Crystal & Symmetry & Case & Functional & Remark & E$_{surf}$ [J m-2] \\
\hline
μ-Ta$_{7}$Ni$_{6}$ & - & (10$\bar{1}$4) face, no spin & DFT-r2SCAN & - & 2.9 \\
TbBi & Pm-3m & (211) surface & r²SCAN+rVV10 & - & 0.7 \\
Na-Pd-Tl compound Na$_{5}$Pd$_{2}$Tl$_{5}$ & C2/m, #12 & (201) face & DFT-r2SCAN & - & 0.2 \\
Hf-W compound HfW$_{7}$ & P4/mmm, #123 & (111) face & DFT-r2SCAN & - & 3.6 \\
HfTi$_{5}$N$_{5}$ (hafnium titanium nitride) & C2/m, #12 & (20$\bar{1}$) face & DFT-r2SCAN & - & 1.7 \\
MnFe3Al4 & I4/mmm & (211) surface & DFT-r2SCAN & - & 1.9 \\
Ca2GaN & Cmcm & (150) surface & DFT-r2SCAN & - & 0.6 \\
Mn-Fe compound Mn$_{3}$Fe$_{13}$ & Amm2, #38 & (131) face & DFT-r2SCAN & - & 2.4 \\
Dy2Hg3 & I4/mmm & (105) surface & DFT-r2SCAN & - & 0.9 \\
Pr2Dy3Si4 & P21/c & (100) surface & DFT-r2SCAN & - & 1.1 \\
Ca$_{2}$AlO$_{4}$ (calcium aluminum oxide) & I4/mmm, #139 & (001) face & DFT-r2SCAN & - & 0.8 \\
V-Co compound VCo & Fd$\bar{3}$m, #227 & (111) face & DFT-r2SCAN & - & 2.5 \\
ordered Mg$_{0.8}$Cd$_{0.2}$S & R3m, #160 & (11$\bar{2}$3) face & DFT-r2SCAN & may be polar & 0.8 \\
Zr-Bi compound Zr$_{3}$Bi & I$\bar{4}$, #82 & (001) face & DFT-r2SCAN & - & 1.2 \\
Hf$_{3}$Zr$_{2}$Si$_{4}$ (hafnium zirconium silicide) & P2$_{1}$/c, #14 & (30$\bar{2}$) face & DFT-r2SCAN & - & 2.1 \\
Mg$_{3}$MnSe$_{4}$ (magnesium manganese selenide) & P$\bar{4}$3m, #215 & (110) face & r²SCAN+rVV10 & - & 0.6 \\
CuGaGeS$_{4}$ & I$\bar{4}$, #82 & (100) face & DFT-r2SCAN & - & 0.7 \\
Y2NiMnO6 & P21/c & (10-1) surface & r²SCAN+U & - & 1.7 \\
ScPt$_{2}$Si (scandium platinum silicide) & Cmcm, #63 & (132) face & DFT-r2SCAN & - & 1.8 \\
In$_{4}$S (indium sulfide) & I4/m, #87 & (130) face & r²SCAN+rVV10 & perhaps lowered by a distortion & 0.4 \\
FeCo4Al & C2/m & (310) surface & DFT-r2SCAN & - & 2.3 \\
Li-Hg-Bi compound Li$_{2}$HgBi & Fm$\bar{3}$m, #225 & (210) face & r²SCAN+rVV10 & - & 0.6 \\
anilite Cu$_{7}$S$_{4}$ & - & (011) face & DFT-r2SCAN & - & 0.3 \\
Zr-Zn compound Zr$_{2}$Zn & I4/mmm, #139 & (105) face & DFT-r2SCAN & - & 1.8 \\
chalcopyrite CuAlSe$_{2}$ & - & (102) face & DFT-r2SCAN & - & 0.5 \\
Li$_{2}$Tl$_{2}$GeTe$_{4}$ & Fmm2, #42 & (110) face & r²SCAN+rVV10 & - & 0.3 \\
Sc-Ru-Al compound ScRu$_{2}$Al & Fm$\bar{3}$m, #225 & (100) face & DFT-r2SCAN & - & 2.2 \\
Ag$_{2}$HgGeS$_{4}$ & Pna2$_{1}$, #33 & (310) face & DFT-r2SCAN & perhaps lowered by a distortion & 0.2 \\
cubic La2O3 & Ia-3 & (111) surface & r²SCAN+rVV10 & - & 0.9 \\
CuGe$_{2}$As$_{3}$ & Cc, #9 & (001) face & DFT-PBEsol & - & 0.7 \\
Lu2O2S & P-3m1 & (01-12) surface & DFT-r2SCAN & - & 1.1 \\
Ti$_{6}$Si$_{2}$B & P$\bar{6}$2m, #189 & (10$\bar{1}$0) face & DFT-r2SCAN & - & 2.5 \\